First-principles data

Crystal & System & Functional & Remark & Result \\
\hline
unsupported (-111) nanosheet comprising 6 cationic layers of m-Hf0.5Zr0.5O2 (P21/c) & Hf and Zr in alternate planes, bare, doped with 1 Sr for Hf and 1 O vacancy per 44 Å² cell, dopants in the outermost cation layer & r2SCAN+rVV10 & not checked against measurements & solution energy relative to rock-salt SrO and monoclinic HfO2 -0.908 eV per Sr; vacuum-level step change ΔΔE_vac (doped minus undoped, dopant side minus opposite side) -1.29 eV \\
freestanding (101)-oriented tetragonal ZrO2 (P42/nmc) thin film with a thickness of 6 cation layers & indexed on a 3.6 × 3.6 × 5.2 Å cell, bare, doped with 1 Sr for Zr and 1 O vacancy per 45 Å² cell, dopants in the middle layers & LDA on r2SCAN+rVV10 geometries & not checked against measurements; the doped film is only metastable & solution energy relative to rock-salt SrO and monoclinic ZrO2 0.223 eV per Sr; vacuum-level step change abs(ΔE_vac(doped) − ΔE_vac(undoped)) 0.14 eV \\